First-principles data

Q: What does SevenNet-l3i5 (machine-learned potential) give for Al5NAs2PSb (Cm, no. 8)?
A: The Hill shear modulus is 29.92 GPa, the polycrystalline Young's modulus (Hill) is 78.70 GPa, the maximum zone-centre vibrational frequency of the computational cell is 546.9 cm⁻¹, the excess enthalpy over a mechanical mixture of Cm Al5NAs3Sb and Cm Al5NP3Sb is 1.746 meV per atom, the polycrystalline Poisson's ratio ν (Hill average) is 0.315 and the longitudinal sound speed in the polycrystalline material is 5.545 km/s.

Q: What does PBEsol give for Lu4InGaN6 (P2/m, no. 10)?
A: The Hill shear modulus is 96.30 GPa, the polycrystalline Young's modulus (Hill) is 246.6 GPa, the polycrystalline Poisson's ratio ν (Hill average) is 0.280, the longitudinal sound speed in the polycrystalline material is 5.399 km/s and the v_t (polycrystal) is 2.983 km/s.

Task: estimate the Stillinger-Weber (force field) result for Cd3HgZn2Te5Se (Cm, no. 8).
Answer: Hill shear modulus 20.57 GPa, polycrystalline Young's modulus (Hill) 54.02 GPa, maximum zone-centre vibrational frequency of the computational cell 283.9 cm⁻¹, excess enthalpy over a mechanical mixture of Cm Cd3HgZn2Te6 and Cm Cd3HgZn2Se6 6.005 meV per atom, polycrystalline Poisson's ratio ν (Hill average) 0.313 and longitudinal sound speed in the polycrystalline material 3.492 km/s

Q: What does PET-MAD-S 1.6 (machine-learned potential) give for Ti2Cu (P21/m, no. 11) (remark: doubtful)?
A: The Hill shear modulus is 45.11 GPa, the polycrystalline Young's modulus (Hill) is 119.2 GPa, the polycrystalline Poisson's ratio ν (Hill average) is 0.321, the longitudinal sound speed in the polycrystalline material is 5.413 km/s, the v_t (polycrystal) is 2.777 km/s and the Debye temperature (elastic) is 374.9 K.